First-principles data

When P42/mnm GeO2(100) on P21212 As2SO6(001) is calculated with r2SCAN+rVV10 with HSE06 band edges, the valence band offset of GeO₂ with respect to As₂SO₆ is -1.43 eV and the conduction band offset of GeO₂ with respect to As₂SO₆ is -3.40 eV.

When cubic KMgF₃(110) grown on cubic Ge(110), coincidence cell 2 is calculated with r2SCAN+rVV10 with HSE06 band edges, the valence band offset of KMgF₃ with respect to Ge is -7.03 eV and the conduction band offset of KMgF₃ with respect to Ge is 2.09 eV.

We ran r2SCAN+rVV10 with HSE06 band edges on I-42d ZnGeP2(110) on R-3m RbNdS2(10-11) (remark: 4f levels left out) and found that its valence band offset of ZnGeP₂ with respect to RbNdS₂ is 1.32 eV and its conduction band offset of ZnGeP₂ with respect to RbNdS₂ is 0.113 eV.

When orthorhombic perovskite NaMgF₃(101) grown on tetragonal WO₃(001), coincidence cell 2 is calculated with r2SCAN+rVV10 with HSE06 band edges, the valence band offset of NaMgF₃ with respect to WO₃ is -0.571 eV and the conduction band offset of NaMgF₃ with respect to WO₃ is 7.37 eV.

We ran r2SCAN+rVV10 with HSE06 band edges on cubic MgAl₂O₄(110) grown on cubic SiGe(110) and found that its valence band offset of MgAl₂O₄ with respect to SiGe is -4.65 eV and its conduction band offset of MgAl₂O₄ with respect to SiGe is 1.61 eV.

We ran r2SCAN+rVV10 with HSE06 band edges on Fm-3m SrCl2(110) on P3221 SiO2(01-11) and found that its valence band offset of SrCl₂ with respect to SiO₂ is 0.433 eV and its conduction band offset of SrCl₂ with respect to SiO₂ is -0.784 eV.

We ran r2SCAN+rVV10 with HSE06 band edges on fluorite CaF₂(111) grown on orthorhombic SrZnO₂(001) and found that its valence band offset of CaF₂ with respect to SrZnO₂ is -3.42 eV and its conduction band offset of CaF₂ with respect to SrZnO₂ is 2.22 eV.

We ran r2SCAN+rVV10 with HSE06 band edges on tetragonal GeO₂(110) grown on hexagonal AgCoO₂(101̄0) and found that its valence band offset of GeO₂ with respect to AgCoO₂ is -2.41 eV and its conduction band offset of GeO₂ with respect to AgCoO₂ is -1.45 eV.

When rock-salt LiF(100) grown on cubic RbCaF₃(100) is calculated with r2SCAN+rVV10 with HSE06 band edges, the valence band offset of LiF with respect to RbCaF₃ is -0.0563 eV and the conduction band offset of LiF with respect to RbCaF₃ is 3.08 eV.

We ran r2SCAN+rVV10 with HSE06 band edges on Fm-3m CsF(110) on I-42d CuInSe2(110) and found that its valence band offset of CsF with respect to CuInSe₂ is -3.40 eV and its conduction band offset of CsF with respect to CuInSe₂ is 3.20 eV.

When hexagonal BeO(101̄0) grown on monoclinic LaNbO₄(110) is calculated with r2SCAN+rVV10 with HSE06 band edges, the valence band offset of BeO with respect to LaNbO₄ is -0.721 eV and the conduction band offset of BeO with respect to LaNbO₄ is 3.61 eV.

When fluorite CaF₂(110) grown on cubic CdTe(110) is calculated with r2SCAN+rVV10 with HSE06 band edges, the valence band offset of CaF₂ with respect to CdTe is -4.54 eV and the conduction band offset of CaF₂ with respect to CdTe is 3.66 eV.

When hexagonal WSe₂(0001) grown on hexagonal perovskite Ba₅Ta₄O₁₅(0001) is calculated with r2SCAN+rVV10 with HSE06 band edges, the valence band offset of WSe₂ with respect to Ba₅Ta₄O₁₅ is 0.981 eV and the conduction band offset of WSe₂ with respect to Ba₅Ta₄O₁₅ is -1.95 eV.

When Pm-3m KMgF3(100) on I4/mmm Ba2ZnN2(001) is calculated with r2SCAN+rVV10 with HSE06 band edges, the valence band offset of KMgF₃ with respect to Ba₂ZnN₂ is -6.26 eV and the conduction band offset of KMgF₃ with respect to Ba₂ZnN₂ is 2.35 eV.

When cubic MgAl₂O₄(110) grown on tetragonal Ba₂CaWO₆(112) is calculated with r2SCAN+rVV10 with HSE06 band edges, the valence band offset of MgAl₂O₄ with respect to Ba₂CaWO₆ is -0.569 eV and the conduction band offset of MgAl₂O₄ with respect to Ba₂CaWO₆ is 2.46 eV.

When P2/c InTaO4(110) on F-43m CdS(110) is calculated with r2SCAN+rVV10 with HSE06 band edges, the valence band offset of InTaO₄ with respect to CdS is -1.77 eV and the conduction band offset of InTaO₄ with respect to CdS is 1.48 eV.

We ran r2SCAN+rVV10 with HSE06 band edges on tetragonal SnO₂(110) grown on cubic Si(110) and found that its valence band offset of SnO₂ with respect to Si is -2.92 eV and its conduction band offset of SnO₂ with respect to Si is -1.18 eV.

When Pm-3m KMgF3(100) on I4mm BaSrTi2O6(110) [perovskite (100)] is calculated with r2SCAN+rVV10 with HSE06 band edges, the valence band offset of KMgF₃ with respect to BaSrTi₂O₆ is -3.91 eV and the conduction band offset of KMgF₃ with respect to BaSrTi₂O₆ is 2.59 eV.

When cubic CdS(110) grown on cubic AlP(100) is calculated with r2SCAN+rVV10 with HSE06 band edges, the valence band offset of CdS with respect to AlP is -0.372 eV and the conduction band offset of CdS with respect to AlP is -0.527 eV.

When F-43m ZnS(110) on R3m GeTe(11-20) is calculated with r2SCAN+rVV10 with HSE06 band edges, the valence band offset of ZnS with respect to GeTe is -1.73 eV and the conduction band offset of ZnS with respect to GeTe is 0.971 eV.

When tetragonal ZnF₂(100) grown on rhombohedral Y₆WO₁₂(011̄2) is calculated with r2SCAN+rVV10 with HSE06 band edges, the valence band offset of ZnF₂ with respect to Y₆WO₁₂ is -1.37 eV and the conduction band offset of ZnF₂ with respect to Y₆WO₁₂ is 0.364 eV.

When cubic ZnSe(100) grown on rhombohedral NaHoS₂(101̄4) is calculated with r2SCAN+rVV10 with HSE06 band edges (remark: 4f levels left out), the valence band offset of ZnSe with respect to NaHoS₂ is 0.895 eV and the conduction band offset of ZnSe with respect to NaHoS₂ is 0.126 eV.

When cubic BaSe(100) grown on monoclinic Zn₃Mo₂O₉(001) is calculated with r2SCAN+rVV10 with HSE06 band edges, the valence band offset of BaSe with respect to Zn₃Mo₂O₉ is 2.11 eV and the conduction band offset of BaSe with respect to Zn₃Mo₂O₉ is 0.370 eV.

We ran r2SCAN+rVV10 with HSE06 band edges on rock-salt LiF(100) grown on perovskite CaSnO₃(010) and found that its valence band offset of LiF with respect to CaSnO₃ is -2.95 eV and its conduction band offset of LiF with respect to CaSnO₃ is 4.69 eV.